DFT results

CuK2SbCl6 (Fm-3m), on the lattice of K2CuSbBr6 / HSE03 / calculated band gap: 1.7 eV
Pd3IrPt2Ge3 (palladium iridium platinum germanide) (Pm) / r2SCAN+rVV10 / calculated band gap: 0.0 eV
GeBi2Te4 (R-3m), at 2 GPa / rVV10 / calculated band gap: 0.4 eV [measured: GeBi2Te4 (R-3m) at ambient pressure: band gap 0.2 eV (0 K)]
h-BN, +2.4% uniaxial strain along [11-20] / GW (G0W0 from PBE) / calculated band gap: 5.0 eV [measured: unstrained BN (h-BN, P63/mmc): band gap 6.1 eV]
YScN2 (yttrium scandium nitride) (C2/m) / revPBE / calculated band gap: 0.2 eV
stannite-type SnMnCu2S4, +3% biaxial strain in the (110) plane, other dimensions held / DFT (PBEsol) / calculated band gap: 0.0 eV [measured: unstrained SnMnCu2S4 (stannite, I-42m): band gap 1.59 eV (direct)]
TiZrS3Se (P3m1), +5.4% shear strain between [1-100] and [0001] / r2SCAN+rVV10 / calculated band gap: 0.2 eV
WSiC2 (P6_3mc), -3% biaxial strain in the (0001) plane / r2SCAN meta-GGA / calculated band gap: 0.0 eV
K3BiNb2O9 (P4mm) / rSCAN / calculated band gap: 0.0 eV
Al2AsSb (R3m) / DFT (PBEsol) / calculated band gap: 0.4 eV
Bi4Sb2Te5Se (P3m1), +1% biaxial strain in the (0001) plane / PBE+D3(BJ) (remark: doubtful: the gap is so narrow that the bands may be crossed or inverted) / calculated band gap: 0.0 eV
CuBr-IV (P4/nmm), +2.25% biaxial strain in the (001) plane / PBE+D4 (remark: doubtful: the cell may not be fully relaxed) / calculated band gap: 0.9 eV [measured: unstrained CuBr (zincblende, F-43m): band gap 2.99 eV]